Simulation summary

| Compound | Space group | Case | Method | Remark | Work function [eV] | measured |
|---|---|---|---|---|---|---|
| intermetallic Ti2MoPd(110) surface | Fm-3m, #225 | 6.6 Å slab | hybrid DFT (HSE06) | - | 4.49 | - |
| Ca2PdH4 (calcium palladium hydride) | I4/mmm, #139 | (100) facet, 8.8 Å slab | SCAN | - | 3.54 | - |
| intermetallic Co2PtNi2 | - | (110) thin film, slab thickness of about 7 Å, indexed in the ordered cell, Pt atoms nearest the surface replaced with Pd | DFT (r2SCAN) | - | 4.63 | - |
| intermetallic Pt4Ni5(100) surface | I4/mmm, #139 | 11.7 Å slab | HSEsol | doubtful: the cells may be in different spin or electronic states, so their differences needn't come from the stated change | 4.58 | - |
| intermetallic La2NiSn4(110) surface | Amm2, #38 | 6.4 Å slab | hybrid DFT (HSE06) | - | 3.76 | - |
| tetragonal rutile VO2(101) surface | - | 4.8 Å slab | DFT (PBEsol) | - | 5.07 | VO2 (P21/c): work function = 4.81 eV |
| Rb(001) surface | I4/mmm, #139 | 5.3 Å slab | MS1 | - | 1.88 | Rb (bcc, Im-3m): work function = 2.16 eV (polycrystal, photoelectric) |
| intermetallic Ca2Zn3In(010) surface | Cm, #8 | 9.1 Å slab | hybrid DFT (HSE06) | - | 3.59 | - |
| NbWMo2C2 (niobium tungsten molybdenum carbide) | P2_1, #4 | (001) facet, 18.2 Å slab | DFT (PBEsol) | - | 3.96 | - |
| CaRu2C2 (calcium ruthenium carbide) | I4/mmm, #139 | (100) facet, 5.7 Å slab | DFT (r2SCAN) | doubtful | 4.39 | - |
| intermetallic AgCu7(100) surface | I4/mmm, #139 | 9.1 Å slab | DFT (LDA) | - | 4.84 | - |
| intermetallic MgNb2Ir3(110) surface | P4/mmm, #123 | 8.2 Å slab | hybrid DFT (HSE06) | - | 4.53 | - |
| intermetallic Ti2Pd2Sn(10-11) surface | R-3m, #166 | 11.1 Å slab | hybrid DFT (HSE06) | - | 3.85 | - |
| intermetallic RuCuGa2(110) surface | P4/mmm, #123 | 6.6 Å slab | WC | - | 4.66 | - |
| intermetallic ScNi(110) surface | Pm-3m, #221 | 8.8 Å slab | hybrid DFT (HSE06) | - | 3.48 | - |
| Hf3Pd5 | P4/mmm | (110) surface, 12.0 Å film | mBEEF | - | 4.17 | - |
| Hf4PdCu | P4/mmm | (110) surface, 4.5 Å film | N12 | - | 3.52 | - |
| intermetallic Ti6Ta2Mo(0001) surface | P-3, #147 | 11.2 Å slab | N12 | - | 3.14 | - |
| CaLa2As2 (calcium lanthanum arsenide) | P4/mbm, #127 | (100) facet, 12.0 Å slab | DFT (r2SCAN) | - | 3.13 | - |
| intermetallic RuPt(110) surface | P4/mmm, #123 | 7.6 Å slab | r2SCAN+rVV10 | - | 5.50 | - |
| CuBiO3 (copper bismuth oxide) | - | (100) thin film, slab thickness of about 10 Å, indexed in the ordered cell, Bi atoms nearest the surface replaced with Sb | DFT (r2SCAN) | - | 6.09 | - |
| In4SnTe5 (indium tin telluride) | I4/mmm, #139 | (100) facet, 8.8 Å slab | r2SCAN+D3(BJ)+SOC | - | 4.50 | - |
| intermetallic Nb4Au(001) surface | C2/m, #12 | 16.2 Å slab | hybrid DFT (HSE06) | - | 3.59 | - |
| Sc6As2S(110) surface | C2/m, #12 | 7.0 Å slab | DFT (LDA) | - | 3.53 | - |
| intermetallic CaLa2Pd | - | (100) thin film, around 11 Å in thickness, indices relative to the ordered structure's axes | DFT (PBEsol) | - | 2.80 | - |
| Ca2Ag | P-62m | (10-10) surface, 7.1 Å film | DFT (r2SCAN) | - | 2.74 | - |
| Ag2CrO2 (silver chromium oxide) | - | (10-10) thin film, ~10 Å thick | DFT (PBEsol) | - | 4.50 | - |
| MoRu2Al | - | (110) film, about 8 Å thick, with Co for the outermost Ru | DFT (PBEsol) | - | 4.77 | - |
| intermetallic ZrTiCu(100) surface | P4/nmm, #129 | 7.6 Å slab | HISS | - | 3.34 | - |
| intermetallic LaScCu4(10-10) surface | P6/mmm, #191 | 7.3 Å slab | r2SCAN+rVV10 | - | 3.88 | - |
| intermetallic AlCu(010) surface | P2_1/m, #11 | 6.0 Å slab | vdW-DF-C09 | - | 4.59 | - |
| intermetallic Pt2Au3(10-11) surface | R-3m, #166 | 9.8 Å slab | DFT (PBEsol) | - | 5.48 | - |